r2SCAN+rVV10 gives Zr<sub>24</sub>P<sub>8</sub>H (20-1) (space group P2, No. 3) a WF of 3.25 eV. r2SCAN+rVV10 gives the (101) surface of Ag2CdZn (space group P4/mmm) a WF of 4.34 eV. r²SCAN predicts that Co<sub>7</sub>Mn<sub>2</sub>Dy<sub>3</sub> (11-26) (space group R-3m, No. 166) has a WF of 3.53 eV. r2SCAN+rVV10 gives the (10-10) surface of Sc2SbTe (space group P63/mmc) a WF of 3.93 eV. r²SCAN predicts that FeMnB (20-1) (space group C2/m, No. 12) has a WF of 4.61 eV. r²SCAN predicts that Cu<sub>2</sub>C<sub>3</sub>Se<sub>3</sub> (111) (space group P-1, No. 2) has a WF of 5.10 eV. r²SCAN predicts that the (001) surface of CoGaGe (space group P21/m) (no spin) has a WF of 4.12 eV. r²SCAN predicts that pyrite IrO<sub>2</sub> (100) has a WF of 5.51 eV. r²SCAN predicts that ZnRu<sub>5</sub>V<sub>4</sub> (001) (space group P4/mmm, No. 123) has a WF of 4.29 eV. r²SCAN gives OsTcHf<sub>2</sub> (111) (space group Fm-3m, No. 225) a WF of 3.68 eV. r²SCAN predicts that V<sub>3</sub>AsTe<sub>3</sub> (10-10) (space group P6<sub>3</sub>/m, No. 176) has a WF of 5.25 eV. r2SCAN+rVV10 predicts that the (110) surface of CsCl-type CaPd (space group Pm-3m) has a WF of 3.18 eV. r²SCAN predicts that RuNb<sub>5</sub> (111) (space group Cmmm, No. 65) has a WF of 3.98 eV. r²SCAN predicts that Al<sub>4</sub>Ag<sub>4</sub>Sc<sub>3</sub> (011) (space group Immm, No. 71) has a WF of 3.72 eV. r²SCAN gives AlGaCo<sub>2</sub> (001) (space group P4/mmm, No. 123) a WF of 4.52 eV. r²SCAN gives HfMgSb (001) (space group I4/mmm, No. 139) a WF of 3.42 eV. GGA-PBEsol gives Zr<sub>2</sub>Si (112) (space group I4/mcm, No. 140) a WF of 3.44 eV. r²SCAN predicts that PtPd<sub>23</sub>Sr<sub>8</sub>O<sub>32</sub> (100) (space group I-4m2, No. 119) has a WF of 3.34 eV. r2SCAN+rVV10 gives the (20-1) surface of Sc5Ge2 (space group C2/c) a WF of 3.67 eV. r2SCAN+rVV10 predicts that Pb<sub>6</sub>Se<sub>5</sub> (11-2) (space group C2/m, No. 12) has a WF of 3.74 eV. r2SCAN+rVV10 predicts that Be (0001) (space group P6<sub>3</sub>/mmc, No. 194) has a WF of 5.42 eV. As measured, it has a work function of 5.1 eV (single crystal, (0001) face, photoelectric). r²SCAN gives the (401) surface of Hf5Sn2 (space group C2/m) a WF of 4.11 eV. r²SCAN predicts that the (332) surface of WMo8 (space group I4/mmm) has a WF of 4.04 eV. r²SCAN predicts that Hf<sub>3</sub>Si<sub>2</sub> (211) (space group P4/mbm, No. 127) has a WF of 3.85 eV.